First-principles data

the aqueous equilibrium [Zn(H2O)6]²⁺ + H2PO4⁻ ⇌ [Zn(H2PO4)(H2O)5]⁺ + H2O, ligand, in any protonation state: phosphate
functional: PBE0-D3(BJ)/SMD//B3LYP-D4 with 12 explicit outer waters
remark: the same calculation in ωB97M-V/SMD missed its lab check; the method's mean absolute error on like measurements is 2.2 log units
log10 of the binding constant at 25 °C: 1.6

gas-phase reaction SnI4 → SnI3 + I
functional: r2SCAN-D4//PBE0-D3(BJ)
bond dissociation enthalpy at 298 K: 205.4 kJ/mol

ligand-exchange equilibrium [WOF$_2$(OH)(H$_2$O)$_2$] + HF ⇌ [WOF$_3$(H$_2$O)$_2$] + H$_2$O in water
functional: PBE0-D3(BJ)/SMD//B3LYP-D4 with 12 explicit outer waters
remark: not checked against measurements, and ωB97M-V/SMD's mean absolute error on binding constants is 1.8 log units
log10 of the equilibrium constant at 25 °C: 1.4

the gas-phase reaction Al(MeCp)Cl2 → AlHCl2 + cyclo[C(CH2)CHCHCHCH]
functional: rev-vdW-DF2//PBE0-D3(BJ)
remark: the same calculation in ωB97M-V missed its lab check on main-group barriers; the saddle lies below the separated products; a bond opens before this saddle, over an unknown barrier
activation enthalpy at 298 K (one step): 174.4 kJ/mol

the reaction Al(N(CH3)2)Cl2* → Al(N(CH3)2)Cl* + Cl* on Al/Ni-terminated NiAl(110)
functional: harmonic transition-state theory on rev-vdW-DF2
remark: this method missed its lab check on barriers
log10 of the forward rate constant in s⁻¹ (200 °C): 9.1
log10 of the forward rate constant in s⁻¹ (300 °C): 9.8
log10 of the forward rate constant in s⁻¹ (400 °C): 10.3
log10 of the backward rate constant in s⁻¹ (300 °C, per site at unit coverages): 11.9
log10 of the reaction probability per collision from the gas (300 °C): 0.0

HfCl4 adsorbed on GaN(0001), with H on three in four of the top Ga atoms, coverage 0.95 per nm², intact
functional: r2SCAN+rVV10
remark: the slab has an unscreened polarization field; a bond of the surface opens
net Bader charge on the adsorbate: 0.00 e
vacuum level shift on adsorption: -0.14 eV

GaAs (gallium(III) arsenide), interstitial Li atom, defect charge of +1
functional: PBEsol
on-site force constant of Li (in any direction): 3.1 eV/Å²

reaction SiC* → C* + Si* on Si-terminated tetragonal MoSi2(112)
functional: harmonic transition-state theory on rev-vdW-DF2
remark: this method missed its lab check on barriers; the surface itself rearranges
log10 of the forward rate constant in s⁻¹ (200 °C): 1.2
log10 of the forward rate constant in s⁻¹ (300 °C): 3.3
log10 of the forward rate constant in s⁻¹ (400 °C): 4.7
log10 of the backward rate constant in s⁻¹ (300 °C, per site at unit coverages): 9.7

bare W(110), reaction MoCl5 → MoCl4* + Cl* at a full inhibitor layer of pyrrole (bound by pyrrole → C4H4N* + ½ H2; 4.7 per nm²), less one molecule per cell,, 1.48 nm² cell
functional: rev-vdW-DF2//r2SCAN+rVV10
remark: not checked against measurements
reaction energy (from the separated reactants to the adsorbed products): -2.02 eV

4-formula-unit perovskite SrTiO$_3$ cell containing 1 Mg and 2 Nb in place of Ti atoms, minimum-energy configuration among those sampled, fully optimized, P1 symmetry, a ≤ b ≤ c in pseudocubic notation
functional: LDA
remark: the same calculation in PBEsol on the r2SCAN+rVV10 structure missed its lab check
optical permittivity along a: 5.18
optical permittivity along b: 5.21
optical permittivity along c: 5.25

single potassium atom on free-standing graphene with a V2(555-777) defect, at its adsorption site
functional: r2SCAN+rVV10
remark: this method missed its lab check
distance from the sheet's mid-plane: 2.47 Å

isolated system of one neutral chlorine atom and one neutral arsenic atom, lowest-energy state found, zero impact parameter, as a function of c.m. collision energy
functional: scalar-relativistic PBE0
remark: not checked against measurements
distance of closest approach (at 1 eV): 1.662 Å
distance of closest approach (at 3 eV): 1.596 Å
distance of closest approach (at 10 eV): 1.453 Å
distance of closest approach (at 30 eV): 1.259 Å
distance of closest approach (at 100 eV): 0.991 Å
distance of closest approach (at 300 eV): 0.734 Å